According to r2SCAN + Landauer transport, P occupying Ni sites at a symmetric tilt boundary in CsCl-type NiAl (Σ = 5, boundary plane (310), tilt axis [001]) (3.86 at/nm² of solute) (remark: this method missed its lab check on pure metals' clean boundaries; may not be converged) has a solute contribution to the specific grain boundary resistance of 0.709 fΩ m², a specific resistance (resistance × area) of 1.28 fΩ m², an average reflection probability R of 56.2 % and a Landauer–Büttiker conductance per unit area of 0.4381 ×10¹⁵ S/m². At the LAK + Landauer transport level, the H-decorated (10-13)[1-210] symmetric tilt grain boundary in hcp Ru (interstitial solute, N/A = 1.5 nm⁻²) (remark: the same calculation in r2SCAN missed its lab check on pure metals' clean boundaries; may not be converged) shows a solute contribution to the specific grain boundary resistance of 0.004 fΩ m², a specific resistance (resistance × area) of 0.323 fΩ m², an average reflection probability R of 36.4 % and a Landauer–Büttiker conductance per unit area of 1.127 ×10¹⁵ S/m². At the r2SCAN + Landauer transport level, P at the Σ11 (113)[1-10] STGB of Cu (fcc) (occupying Cu lattice sites, 3.14 solutes per nm²) (remark: this method missed its lab check on pure metals' clean boundaries; may not be converged) shows a solute contribution to the specific grain boundary resistance of 0.274 fΩ m², a specific resistance (resistance × area) of 0.339 fΩ m², an average reflection probability R of 27.7 % and a Landauer–Büttiker conductance per unit area of 0.8182 ×10¹⁵ S/m². According to r2SCAN + Landauer transport, S at the Σ3 (111)[1-10] STGB in bcc Mo (interstitial solute, N/A = 5.82 nm⁻²) (remark: this method missed its lab check on pure metals' clean boundaries; the solute changed the boundary's structure; may not be converged) has a solute contribution to the specific grain boundary resistance of 0.512 fΩ m², a specific resistance (resistance × area) of 1.30 fΩ m², an average reflection probability R of 61.1 % and a Landauer–Büttiker conductance per unit area of 0.4706 ×10¹⁵ S/m². According to LAK + Landauer transport, Sc substituting for Al at the asymmetric 35.4° grain boundary (1 -4 1)/(-11 -4 5) (Σ27) in L12 Al3Sc (areal antisite concentration of 3.76 nm⁻², lowest-energy geometry obtained) (remark: the same calculation in r2SCAN missed its lab check on pure metals' clean boundaries; includes any change in the boundary's own structure) has a solute contribution to the specific grain boundary resistance of 0.3 fΩ m². According to LAK + Landauer transport, H solute at the fcc Rh Σ3 (112)[1-10] STGB (interstitial solute, N/A = 5.65 nm⁻²) (remark: the same calculation in r2SCAN missed its lab check on pure metals' clean boundaries; may not be converged) has a solute contribution to the specific grain boundary resistance of -0.002 fΩ m², a specific resistance (resistance × area) of 0.346 fΩ m², an average reflection probability R of 44.6 % and a Landauer–Büttiker conductance per unit area of 1.292 ×10¹⁵ S/m². According to PBEsol + Landauer transport, the H interstitial at the (011) twin boundary of MnP-type NiSi (3.01 at/nm² of solute) (remark: the same calculation in r2SCAN missed its lab check on pure metals' clean boundaries; may not be converged) has a solute contribution to the specific grain boundary resistance of 0.080 fΩ m², a specific resistance (resistance × area) of 1.86 fΩ m², an average reflection probability R of 51.4 % and a Landauer–Büttiker conductance per unit area of 0.2769 ×10¹⁵ S/m². According to PBEsol + SOC + Landauer transport, Cu solute at the fcc Ir Σ3 (112)[1-10] STGB (occupying Ir lattice sites, 2.76 solutes per nm²) (remark: the same calculation in r2SCAN missed its lab check on pure metals' clean boundaries; may not be converged) has a solute contribution to the specific grain boundary resistance of 0.172 fΩ m², a specific resistance (resistance × area) of 0.774 fΩ m², an average reflection probability R of 59.5 % and a Landauer–Büttiker conductance per unit area of 0.7690 ×10¹⁵ S/m².